Formula; Symmetry; Case; Method; Remark; Result
orthorhombic S2Sc2Te; Immm, #71; (010)-oriented surface, d_slab = 5.1 Å; EV93; -; conduction band minimum below the vacuum level 3.45 eV
PtPdTe2Se2; P21/c; -; PBEsol; -; "G_VRH 31.56 GPa; Hill Young's modulus E_H 86.27 GPa; Voigt-Reuss-Hill Poisson ratio ν_VRH 0.367; longitudinal acoustic velocity (polycrystalline average) 4.034 km s⁻¹; S-wave velocity of the polycrystalline material 1.851 km s⁻¹; θ_D^el 223.4 K"
HfVO4; C2/m; -; PBEsol; -; E_f -2.91 eV per atom
monoclinic AgFeO8S2; C2/m, #12; Ti substituting for Fe, on 1 of 4 sublattice sites; PBEsol; not the ground state; "total magnetic moment per cell 14 μ_B; maximum local spin moment 3.790 μ_B"
monoclinic GeSe3Sn2Te; Cm, #8; -; LDA; -; atomic volume 25.7 Å3/atom
monoclinic GeHfO8Sn2; Cm, #8; neutral vacant O site (site 6 of 8), 36 atoms per supercell; DD-r2SCANH+SOC; -; "theoretical maximum gap around the Fermi energy 3.446 eV; theoretical energy gap between occupied and unoccupied states 3.446 eV"
trigonal As2TiZr; P-3m1, #164; (11-20)-oriented surface, d_slab = 7.4 Å; PBEsol; -; specific surface energy 1.57 J/m^2
Sc4ZrAg; P4/mmm; -; PET-OMat-S (machine-learned potential); without LO-TO splitting; top zone-centre optical mode 185 cm⁻¹
monoclinic Ba3LaO4; C2/m, #12; -; PBEsol; -; "D(E) averaged from about 0.2 eV below to about 0.2 eV above E_F 0.223 states/eV per atom; G_VRH 43.59 GPa; Hill Young's modulus E_H 111.9 GPa; Voigt-Reuss-Hill Poisson ratio ν_VRH 0.283; longitudinal acoustic velocity (polycrystalline average) 4.671 km s⁻¹; S-wave velocity of the polycrystalline material 2.569 km s⁻¹"
rhombohedral HNaS; R3m, #160; -; HSE06; -; theoretical band gap 4.34 eV
tetragonal InN8Sc6Y; P4/mmm, #123; neutral vacant Sc site (site 3 of 3), 32 atoms per supercell; r2SCAN; -; "avg. 1NN radial relaxation around the defect (+ outward, − inward) 0.149 Å; greatest distance moved by any host atom 0.149 Å"
cubic B6Co21Sn2; Fm-3m, #225; Cu substituting for Co (12-fold site), on 1 of 21 sublattice sites; PBEsol; -; "D(E) averaged from about 0.4 eV below to about 0.4 eV above E_F 1.086 states/eV per atom; spin polarisation near the Fermi level -40.17 %; total magnetic moment per cell 17.76 μ_B; maximum local spin moment 1.209 μ_B"